DFT results

Within r2SCAN, Ga2S3 in Imm2 is found to have a Ga RMS displacement per axis at 298 K of 0.100 angstrom and a S RMS displacement per axis at 298 K of 0.103 angstrom.

Within r2SCAN, Ga4AsP3 in P-43m is found to have a Ga RMS displacement per axis at 298 K of 0.084 angstrom, an As RMS displacement per axis at 298 K of 0.078 angstrom and a P RMS displacement per axis at 298 K of 0.078 angstrom.